Calculated properties

Crystal; Space group; Case; Functional; Remark; Result
α-quartz SiO2; -; P substitutional on Si complexed with a vacant Si site, charge -3, C1 symmetry, local vibrational mode: the highest of 2 found about its light atoms, mainly a stretch of O-P; r²SCAN; "its lab check passed, but had no case like this; further local modes may be missing"; "harmonic wavenumber 1346 cm-1; harmonic wavenumber (¹⁸O in place of ¹⁶O at an O 1.45 Å from the defect's P) 1307 cm-1"
hydroxylated α-Al2O3(0001) (15.3 bridging OH/nm²); -; band of the Al-O stretch of OH bonded to two Al (3 modes per cell) at the reacting site after the step O-H* + Hf(MeCp)2Me(OMe) → O-Hf(MeCp)2(OMe)* + CH4, 1.4 nm² cell; rev-vdW-DF2; "such values missed their lab check in r2SCAN+rVV10; the product may have lower forms"; harmonic wavenumber (intensity-weighted mean) 703 cm-1
Si(110) surface with all other sites capped by H; -; band of the Si-H stretch of SiH2 bonded to Cl and Si (2 modes per cell) at the reacting site before the step SiH2Cl* → SiH* + HCl(g) (at two bonded surface atoms (Si-SiH2Cl and Si-H)), 1.3 nm² cell; r2SCAN+rVV10; -; "harmonic wavenumber (intensity-weighted mean) 2228 cm-1; anharmonic wavenumber (Morse estimate) 2150 cm-1; harmonic wavenumber with D in place of H 1603 cm-1"
InGaZnO4; P2/m; vacant In site complexed with an interstitial H atom, Ga and Zn ordered in rows, charge -2, Cs symmetry, local vibrational mode: the 2nd highest of 3, a bend or wag of H across its bond to O; HSE06 at r2SCAN's lattice; -; harmonic wavenumber 836 cm-1
clean GaN(0001)-2×2 with Ga adatoms; -; "band of the wag of H bonded to two Ga (mixed with the bend of GaH bonded to three N; one mode per cell) at the reacting site after the step H2(g) → H* + H* (at an adatom and the nearest rest atom (bare Ga and bare Ga)), 1.0 nm² cell"; rev-vdW-DF2; "the product may have lower forms; less sure, as it couples to atoms that were held"; harmonic wavenumber 583 cm-1
β-Si3N4(0001) with 6.0 NH2/nm² and 6.0 NH/nm²; -; band of the antisymmetric N-H stretch of hydrogen-bonded NH2 bonded to Si (one mode per cell) at the reacting site after the step N-H* + Hf(NEtMe)4 → N-Hf(NEtMe)3* + HNEtMe, 1.5 nm² cell; GGA-PBEsol; "such values missed their lab check in r2SCAN+rVV10; the product may have lower forms"; harmonic wavenumber 3448 cm-1
monoclinic HfO2; P21/c; Ca on Hf's site next to N on O's site, charge +2, at a 3-fold site of O, C1 symmetry, local vibrational mode: the highest of 2; r²SCAN; its lab check passed, but had no case like this; "harmonic wavenumber 1072 cm-1; harmonic wavenumber (¹⁵N in place of ¹⁴N at the defect's N) 1051 cm-1; harmonic wavenumber (¹⁸O in place of ¹⁶O at an O 1.35 Å from the defect's N) 1055 cm-1"
4H-SiC; P63mc; Sc substitutional on Si complexed with the C self-interstitial, 4H polytype, charge -1, Cs symmetry, local vibrational mode: the 2nd highest of 3, mainly a stretch of Si-C; r²SCAN; may lie within the host's longitudinal optical band; "harmonic wavenumber 986 cm-1; harmonic wavenumber (¹³C in place of ¹²C at the defect's C) 972 cm-1"